Simulation summary

Formula	Symmetry	System	Functional	Remark	Result
oxygen interstitial (O_i) in a-In-Ga-Zn-O with In:Ga:Zn = 1:1:2	-	at a site where it rests at charge 0 as a peroxide ion, with O bonded to Ga at 1.89 Å, Ga at 1.97 Å, and O bonded to Zn at 2.10 Å, In at 2.14 Å, Fermi level at the conduction band minimum, against ½O2	DD-PBE0	a learned potential made the glass; not checked against measurements, and a related check on crystals missed; one site in one model	formation energy in charge state 0 1.07 eV
CCCCC on Ir(211)	-	-	rev-vdW-DF2	this method missed its lab check	E_f (vs. CH4(g), H2(g)) 7.60 eV
CHCCHCC on Mo(110)	-	-	r²SCAN+rVV10//rev-vdW-DF2	the same calculation in rev-vdW-DF2 missed its lab check	E_f (vs. CH4(g), H2(g)) 4.64 eV
Ti(CH3CH(CH2)O) adsorbed on Si/Ti-terminated C54-TiSi2(131) (axes a < b < c)	-	-	r²SCAN+rVV10//rev-vdW-DF2	the same calculation in rev-vdW-DF2 missed its lab check	formation energy relative to Ti(s), CH4(g), H2O(g) and H2(g) 0.46 eV
nitrogen-on-oxygen substitutional defect in InGaZnO4 (amorphous)	-	O site with d(O–Ga) = 1.83 Å and d(O–Zn) = 1.93, 1.96 Å in the defect-free cell, εF at CBM, μ = ½E(N2) and ½E(O2)	HSE06 (relaxed in HSE06)	a learned potential made the glass; not checked against measurements, and a related check on crystals missed; one site in one model; includes a lasting rearrangement of the glass	formation energy in charge state +1 5.81 eV
Ni(CO)2 on Si-terminated NiSi2(111)	-	-	r²SCAN+rVV10//rev-vdW-DF2	the same calculation in rev-vdW-DF2 missed its lab check	formation energy relative to Ni(s), CH4(g), H2O(g) and H2(g) 3.52 eV
EtCp adsorbed on Ru(10-11)	-	-	RPBE//rev-vdW-DF2	the same calculation in rev-vdW-DF2 missed its lab check	E_f (vs. CH4(g), H2(g)) 7.10 eV
H adatom on Rh(111) precovered with 10.2 H atoms per nm²	-	1.57 nm² of surface per periodic cell	r²SCAN+rVV10//rev-vdW-DF2	the same calculation in rev-vdW-DF2 missed its lab check on clean surfaces; the slab's lower magnetic state isn't used	ΔE_form, H2(g) reference -0.60 eV
CN on Co(0001)	-	-	RPBE//rev-vdW-DF2	the same calculation in rev-vdW-DF2 missed its lab check	formation energy (gas-phase references: CH4, NH3, H2) 2.63 eV
TiN	Fm-3m	neutral vacancy on the Ti sublattice (V(Ti))	PBEsol on r²SCAN geometries	not checked against measurements	formation energy referenced to bulk Ti 3.63 eV
SiHF on Si-terminated TaSi2(10-12)	-	-	optB88-vdW//rev-vdW-DF2	the same calculation in rev-vdW-DF2 missed its lab check; the surface itself rearranges	formation energy (gas-phase references: HF, SiH4, H2) -1.92 eV
nitrogen substituting for oxygen in amorphous indium gallium zinc oxide (In:Ga:Zn = 5:1:6)	-	O site originally coordinated by Ga (1.82 Å), Zn (1.85 Å) and In (2.06 Å), EF at the CBM, referenced to ½N2 and ½O2	DD-PBE0	a learned potential made the glass; not checked against measurements, and a related check on crystals missed; one site in one model	formation energy in charge state +1 5.16 eV; formation energy in charge state -1 3.60 eV